crystal & symmetry & functional & result \\
\hline
PbSnCdCl6 & P312 & LDA & shear modulus (Hill average) 10.02 GPa; Young's modulus (Hill average) 28.18 GPa; highest zone-centre vibration of the computed cell 276.4 cm⁻¹; energy of mixing from CdSn2Cl6 and CdPb2Cl6 in the P-31m structure -0.071 meV/atom; Poisson's ratio (Hill average) 0.407; longitudinal speed of sound in a polycrystal 3.733 km/s \\
Pb$_{5}$S$_{4}$Se & C2/m & PET-MAD-S 1.6 (machine-learned potential) & shear modulus (Hill average) 26.23 GPa; Young's modulus (Hill average) 67.80 GPa; Poisson's ratio (Hill average) 0.293; longitudinal speed of sound in a polycrystal 3.439 km/s; transverse speed of sound in a polycrystal 1.862 km/s; elastic Debye temperature 205.5 K \\